Simulation summary

Formula	Case	Method	Remark	d_min(N–H) [Å]	Longest N-H bond distance [Å]	Interatomic distance between bonded N and Si atoms [Å]	Surface–adsorbate N–Cl bond length [Å]	H···acceptor distance of the hydrogen bond donated to N [Å]
amorphous Si₃N₄ slab terminated by NH₂ (4.3 nm⁻²) and NH (4.3 nm⁻²)	surface N atom (bonded to 2 H and Si, and to Cl of the adsorbate; donating an H bond to N; 0.8 Å below the adsorbate-free surface's top heavy atom) beside intact adsorbed ClF3, at a coverage of 0.86/nm²	r2SCAN+rVV10	one small patch, and a learned potential made the glass; the surface is metastable, as it has a lower form; at best metastable, as a reacted form is lower	1.02	1.03	1.83	2.09	2.27